{"compound": "Sr₇Cu₁₆CdO₂₄", "space_group": "P2/m", "method": "r2SCAN+U", "net spin moment [μB per atom]": 0.00}
{"compound": "RbHfAsS", "space_group": "Pmmn", "method": "r2SCAN", "energy above the convex hull of competing phases [meV/atom]": 27, "total DOS at the Fermi energy [per eV per atom]": 0.00}
{"compound": "Rb₂Ni₉In₁₁", "space_group": "R3̄m", "method": "r2SCAN", "mean atomic volume [Å3/atom]": 21.1}
{"compound": "layered LiFeO2", "space_group": "R-3m", "method": "r2SCAN+U", "modulus of rigidity (G) [GPa]": 79, "modulus of elasticity [GPa]": 198}
{"compound": "W₃NiGa₂C", "space_group": "Fd3̄m", "method": "r2SCAN", "net spin moment [μB per atom]": 0.00}
{"compound": "TiMoBC", "space_group": "Cmcm", "method": "r2SCAN", "bulk modulus B [GPa]": 282}
{"compound": "Sr₁₁P₆O₂ (201)", "space_group": "P4̄m2", "method": "r2SCAN", "remark": "may be polar", "E_surf [J/m2]": 0.75}
{"compound": "LiCo₂O₄", "space_group": "Imma", "method": "r2SCAN+U", "mean atomic volume [Å3/atom]": 9.1}
{"compound": "ZrPd₁₆Au₈Zn₁₁Al₁₂", "space_group": "P3̄m1", "method": "r2SCAN", "ΔH_f [eV/atom]": -0.61}
{"compound": "Na3Bi2O6", "space_group": "C2", "method": "r2SCAN", "crystal density [g/cc]": 5.94, "energy above the convex hull of competing phases [meV/atom]": 43, "cohesive energy of the solid [eV/atom]": 3.63}
{"compound": "Cu₂CdSnTe₃Se (010)", "space_group": "Cm", "method": "r2SCAN", "remark": "on (010), next to Cd, Cu and Te", "H₂ dissociated-state energy with the fragments next to each other (r2SCAN meta-GGA) [eV]": 0.46}
{"compound": "TaNi", "space_group": "P4/nmm", "method": "r2SCAN", "modulus of rigidity (G) [GPa]": 87, "modulus of elasticity [GPa]": 232}